Simulation summary

DD-r2SCAN predicts that a V(Zn) center in zinc(II) selenide (ZnSe) (spin state with total moment 1 μB for defect charge -1 and 0 μB for defect charge -2) has a total mass-weighted distortion ΔQ (-1/-2) of 3.70 amu^½ Å and a maximum atomic displacement between charge states -1 and -2 of 0.23 Å.